In4Zr5Hf in No. 123 by r²SCAN -> average Bader volume of Hf 22.1 Å3, average Bader volume of Zr 19.4 Å3, average Bader volume of In 25.9 Å3
Pd2TlS3 in No. 166 by r²SCAN shifted to the HSE06 gap -> long-wavelength refractive index 3.44, high-frequency dielectric constant 11.8, index of refraction n for 589 nm light 5.15, birefringence in the long-wavelength limit 0.333, Δn at 589 nm 0.626, threshold energy for direct absorption of 1 per micrometer 1.69 eV
Ta2C in No. 62 by r²SCAN -> C-site V_zz -0.40 ×10²¹ V/m², C quadrupolar asymmetry parameter η_Q 0.55
Sn4Ag in No. 125 by r²SCAN (remark: metallic, and in good metals electrons carry most of the heat) -> B/G ratio 4.64, longitudinal sound velocity v_L 2.96 km/s, speed of sound (transverse waves) 1.21 km/s, mean sound speed 1.37 km/s, Debye temperature 138 K, minimum lattice thermal conductivity κ_min 0.34 W/(m·K)